Computed values

compound & system & functional & remark & soft-mode frequency (E ∥ a) [1/cm] & b-axis soft-mode frequency [1/cm] & soft-mode wavenumber along c [1/cm] & relative contribution of the soft mode to the lattice dielectric constant along a & relative weight of the soft mode in the phonon part of the permittivity (E ∥ b) & relative weight of the soft mode in the phonon part of the permittivity (E ∥ c) \\
\hline
perovskite CaTiO3 with 1 N for O and 1 F for O in 8 formula units & lowest arrangement found, stress-free, space group P1, pseudocubic axes a ≤ b ≤ c & DFT (LDA) & the same calculation in r2SCAN+rVV10 missed its lab check; functionals disagree on how polar it is & 197 & 119 & 61 & 0.22 & 0.22 & 0.88 \\
perovskite BaTiO3 & (001) film clamped to the lattice of SrRuO3, space group P4mm, pseudocubic axes a ≤ b & DFT-PBEsol & the same calculation in r2SCAN+rVV10 missed its lab check; the cell is polar, so this may be a frozen ferroelectric's response; r2SCAN+rVV10 missed a lab check of how strain shifts anatase's soft mode & 123 & 123 & 164 & 0.98 & 0.98 & 0.45 \\
TiO$_{2}$/HfO$_{2}$ superlattice (rutile phase, (100) stacking) & 1 and 3 cation planes in turn, stress-free, space group P2, the ideal rutile cell's axes & DFT (LDA) & the same calculation in r2SCAN+rVV10 missed its lab check; undoped rutile TiO2 comes out much too soft & 188 & 197 & 317 & 0.13 & 0.53 & 0.86 \\
8-formula-unit perovskite BaTiO$_{3}$ cell containing 1 Y and 1 Ta in place of Ti atoms & lowest arrangement found, stress-free, space group Cm, pseudocubic axes a ≤ b ≤ c & DFT (LDA) & the same calculation in r2SCAN+rVV10 missed its lab check; the cell is polar, so this may be a frozen ferroelectric's response & 79 & 79 & 155 & 0.18 & 0.18 & 0.37 \\
anatase-phase TiO$_{2}$ in which 1 Be and 2 Sb replace Ti atoms in a cell of 8 formula units & lowest arrangement found, stress-free, space group P1, the ideal anatase cell's axes a ≤ b & DFT (LDA) & the same calculation in r2SCAN+rVV10 missed its lab check & 289 & 131 & 324 & 0.16 & 0.27 & 0.19 \\
anatase-phase TiO$_{2}$ in which 1 Ga and 1 Ta replace Ti atoms in a cell of 16 formula units & lowest arrangement found, stress-free, space group Pmm2, the ideal anatase cell's axes a ≤ b & r2SCAN+rVV10 & this method missed its lab check & 250 & 248 & 327 & 0.58 & 0.72 & 0.35 \\
perovskite-type SrTiO$_{3}$ with 1 Ca on the Ti sublattice and 1 vacancy on the O sublattice per 8 formula units & lowest arrangement found, stress-free, space group P1, pseudocubic axes a ≤ b ≤ c & r2SCAN+rVV10 & this method missed its lab check; the cell is polar, so this may be a frozen ferroelectric's response; omits the quantum motion that keeps real SrTiO3 non-polar & 57 & 40 & 138 & 0.15 & 0.14 & 0.18 \\
(001)-oriented SrTiO$_{3}$/CaTiO$_{3}$ perovskite superlattice & 1 and 1 cation planes in turn, stress-free, space group Pmc21, pseudocubic axes a ≤ b & DFT (LDA) & the same calculation in r2SCAN+rVV10 missed its lab check; the cell is polar, so this may be a frozen ferroelectric's response; omits the quantum motion that keeps real SrTiO3 non-polar & 110 & 110 & 100 & 0.38 & 0.38 & 0.86 \\
anatase-phase TiO$_{2}$ in which 4 Al and 4 Ta replace Ti atoms in a cell of 8 formula units & lowest arrangement found, stress-free, space group P2/c, the ideal anatase cell's axes a ≤ b & r2SCAN+rVV10 & this method missed its lab check & 310 & 310 & 367 & 0.16 & 0.16 & 0.50 \\
rutile TiO$_{2}$ supercell (16 formula units) containing 1 interstitial H plus 1 N substituting for O & lowest arrangement found, stress-free, space group Cm, the ideal rutile cell's axes a ≤ b & DFT (LDA) & the same calculation in r2SCAN+rVV10 missed its lab check; the rutile cell can't hold a distortion that may lower it; undoped rutile TiO2 comes out much too soft & 137 & 125 & 128 & 0.20 & 0.26 & 0.35 \\
(110)-oriented SrTiO$_{3}$/LaAlO$_{3}$ perovskite superlattice & 3 and 1 cation planes in turn, stress-free, space group Pmma, pseudocubic axes a ≤ b & r2SCAN+rVV10 & this method missed its lab check; omits the quantum motion that keeps real SrTiO3 non-polar & 109 & 109 & 81 & 0.24 & 0.24 & 0.34 \\
perovskite phase of SrHfO$_{3}$ & (001) film at -1% biaxial strain, space group P21/m, pseudocubic axes a ≤ b & DFT (LDA) & the same calculation in r2SCAN+rVV10 missed its lab check; r2SCAN+rVV10 missed a lab check of how strain shifts anatase's soft mode & 145 & 135 & 174 & 0.11 & 0.21 & 0.16 \\
SrTiO$_{3}$ (perovskite, 4 f.u. cell, 1 Ba in place of Sr) & stress-free, space group Pm, pseudocubic axes a ≤ b ≤ c & DFT-PBEsol & the same calculation in r2SCAN+rVV10 missed its lab check; a lower form of the perovskite cell exists; the cell is polar, so this may be a frozen ferroelectric's response; omits the quantum motion that keeps real SrTiO3 non-polar & 74 & 96 & 96 & 0.89 & 0.31 & 0.31 \\
B1 MgO with 2 substitutional Be on the Mg sublattice per 16-formula-unit supercell & one quasi-random cell, (111) film at 0% biaxial strain, space group Cm, pseudocubic axes a ≤ b ≤ c & DFT (LDA) & the same calculation in r2SCAN+rVV10 missed its lab check; r2SCAN+rVV10 missed a lab check of how strain shifts anatase's soft mode & 449 & 449 & 403 & 0.10 & 0.10 & 0.19 \\
perovskite phase of BaSnO$_{3}$ & (001) film at 0% biaxial strain, space group I4/mcm, pseudocubic axes a ≤ b & DFT (LDA) & the same calculation in r2SCAN+rVV10 missed its lab check; its symmetry isn't settled; r2SCAN+rVV10 missed a lab check of how strain shifts anatase's soft mode & 131 & 130 & 130 & 0.36 & 0.37 & 0.37 \\
rutile TiO2 & (100) film strained 25% of the way to the lattice of SnO2, space group Pnn2, the ideal rutile cell's axes & DFT-PBEsol & the same calculation in r2SCAN+rVV10 missed its lab check; functionals disagree on how polar it is; the cell is polar, so this may be a frozen ferroelectric's response; r2SCAN+rVV10 missed a lab check of how strain shifts anatase's soft mode; undoped rutile TiO2 comes out much too soft & 142 & 129 & 170 & 0.97 & 0.98 & 0.98 \\
anatase TiO2 with 1 Lu for Ti and 1 Ta for Ti in 8 formula units & lowest arrangement found, stress-free, space group P-4, the ideal anatase cell's axes a ≤ b & DFT (LDA) & the same calculation in r2SCAN+rVV10 missed its lab check; functionals disagree on whether it's polar & 33 & 33 & 327 & 0.65 & 0.65 & 0.36 \\
rutile-type TiO$_{2}$ with 1 S substituted for O per 8 formula units & stress-free, space group Cm, the ideal rutile cell's axes a ≤ b & DFT (LDA) & the same calculation in r2SCAN+rVV10 missed its lab check; the cell is polar, so this may be a frozen ferroelectric's response; undoped rutile TiO2 comes out much too soft & 89 & 80 & 108 & 0.14 & 0.11 & 0.28 \\
anatase-phase TiO$_{2}$ with 1 Zn substituted for Ti and 1 O atom removed in a cell of 12 formula units & lowest arrangement found, stress-free, space group Cm, the ideal anatase cell's axes a ≤ b & DFT (LDA) & the same calculation in r2SCAN+rVV10 missed its lab check & 252 & 118 & 358 & 0.29 & 0.12 & 0.26 \\
(001)-oriented SrTiO$_{3}$/BaTiO$_{3}$ perovskite superlattice & 2 and 2 cation planes in turn, stress-free, space group Cm, pseudocubic axes a ≤ b & DFT-PBEsol & the same calculation in r2SCAN+rVV10 missed its lab check; the cell is polar, so this may be a frozen ferroelectric's response; its symmetry isn't settled; omits the quantum motion that keeps real SrTiO3 non-polar & 118 & 118 & 116 & 0.40 & 0.40 & 0.13 \\
anatase TiO2 with 2 V for Ti and 2 N for O in 8 formula units & lowest arrangement found, stress-free, space group P21, the ideal anatase cell's axes a ≤ b & DFT (LDA) & the same calculation in r2SCAN+rVV10 missed its lab check; the cell is polar, so this may be a frozen ferroelectric's response & 264 & 264 & 292 & 0.13 & 0.13 & 0.44 \\
anatase cell of 8 TiO$_{2}$ units with 1 of its titanium atoms replaced by tin & (101) film at +2% biaxial strain, space group Cm, the ideal anatase cell's axes & DFT (LDA) & the same calculation in r2SCAN+rVV10 missed its lab check; r2SCAN+rVV10 missed a lab check of how strain shifts anatase's soft mode & 145 & 83 & 292 & 0.14 & 0.27 & 0.23 \\
TiO$_{2}$:Sc (rutile, 2 Sc_Ti + 1 V_O in 8 f.u.) & lowest arrangement found, (110) film at -2% biaxial strain, space group Imm2, the ideal rutile cell's axes a ≤ b & r2SCAN+rVV10 & this method missed its lab check; for one orientation of the dopants; r2SCAN+rVV10 missed a lab check of how strain shifts anatase's soft mode; undoped rutile TiO2 comes out much too soft & 275 & 275 & 275 & 0.24 & 0.24 & 0.19 \\
CaTiO$_{3}$ (perovskite, 8 f.u. cell, 2 Hf in place of Ti) & one quasi-random cell, stress-free, space group P21, pseudocubic axes a ≤ b ≤ c & DFT (LDA) & the same calculation in r2SCAN+rVV10 missed its lab check & 73 & 117 & 96 & 0.74 & 0.15 & 0.33 \\
TiO$_{2}$ with a rutile-type crystal structure & (101) film at -2% biaxial strain, space group P21/c, the ideal rutile cell's axes & r2SCAN+rVV10 & this method missed its lab check; r2SCAN+rVV10 missed a lab check of how strain shifts anatase's soft mode; undoped rutile TiO2 comes out much too soft & 120 & 93 & 120 & 0.72 & 0.13 & 0.58 \\
perovskite SrTiO3 with 1 Zn for Ti and 2 Ta for Ti in 8 formula units & lowest arrangement found, stress-free, space group P1, pseudocubic axes a ≤ b ≤ c & DFT-PBEsol & the same calculation in r2SCAN+rVV10 missed its lab check; the cell is polar, so this may be a frozen ferroelectric's response; omits the quantum motion that keeps real SrTiO3 non-polar & 29 & 82 & 42 & 0.22 & 0.20 & 0.13 \\
rutile TiO2 with 1 Ge for Ti in 8 formula units & (110) film at +2% biaxial strain, space group Cm, the ideal rutile cell's axes a ≤ b & DFT-PBEsol & the same calculation in r2SCAN+rVV10 missed its lab check; functionals disagree on whether it's polar; for one orientation of the dopants; the soft mode is very sensitive to the pseudopotentials; the cell is polar, so this may be a frozen ferroelectric's response; r2SCAN+rVV10 missed a lab check of how strain shifts anatase's soft mode; undoped rutile TiO2 comes out much too soft & 35 & 35 & 46 & 0.33 & 0.33 & 0.12 \\
perovskite phase of SrTiO$_{3}$ & (001) film clamped to the lattice of SrMoO3, space group Ima2, pseudocubic axes a ≤ b & DFT-PBEsol & the same calculation in r2SCAN+rVV10 missed its lab check; the cell is polar, so this may be a frozen ferroelectric's response; r2SCAN+rVV10 missed a lab check of how strain shifts anatase's soft mode; omits the quantum motion that keeps real SrTiO3 non-polar & 45 & 45 & 58 & 0.32 & 0.32 & 0.20 \\
rutile TiO$_{2}$ codoped with 1 Al_Ti and 1 Ta_Ti per 8 f.u. & lowest arrangement found, (110) film clamped to the lattice of MoO2, space group Cm, the ideal rutile cell's axes a ≤ b & DFT (LDA) & the same calculation in r2SCAN+rVV10 missed its lab check; for one orientation of the dopants; the cell is polar, so this may be a frozen ferroelectric's response; r2SCAN+rVV10 missed a lab check of how strain shifts anatase's soft mode; undoped rutile TiO2 comes out much too soft & 170 & 170 & 116 & 0.28 & 0.28 & 0.31 \\
rutile TiO2 with 1 Mg for Ti and 1 O vacancy in 8 formula units & lowest arrangement found, (001) film at 0% biaxial strain, space group Cm, the ideal rutile cell's axes a ≤ b & r2SCAN+rVV10 & this method missed its lab check; r2SCAN+rVV10 missed a lab check of how strain shifts anatase's soft mode; undoped rutile TiO2 comes out much too soft & 90 & 90 & 116 & 0.12 & 0.12 & 0.32 \\
anatase-phase TiO$_{2}$ with 1 Ti replaced by Sc and 1 O replaced by F in a cell of 8 formula units & lowest arrangement found, stress-free, space group Cmm2, the ideal anatase cell's axes a ≤ b & DFT (LDA) & the same calculation in r2SCAN+rVV10 missed its lab check & 260 & 172 & 351 & 0.41 & 0.23 & 0.10 \\
TiO$_{2}$/ZrO$_{2}$ superlattice (rutile phase, (100) stacking) & 1 and 1 cation planes in turn, stress-free, space group Cmc21, the ideal rutile cell's axes & DFT (LDA) & the same calculation in r2SCAN+rVV10 missed its lab check; the cell is polar, so this may be a frozen ferroelectric's response; undoped rutile TiO2 comes out much too soft & 184 & 184 & 54 & 0.40 & 0.40 & 0.24 \\